Simulation summary

Y3Ru4Si4 in I4/mmm by DFT (r2SCAN) → bulk modulus 127 GPa
ordered Mg2.5Zn1.5Ta2O9 in P3 by DFT (r2SCAN) → bulk modulus 166 GPa
Sc6CO6 in R-3m by DFT (r2SCAN) → bulk modulus 168 GPa
GaSbO4 (gallium antimonate) in P21212 by r²SCAN+rVV10 → bulk modulus 216 GPa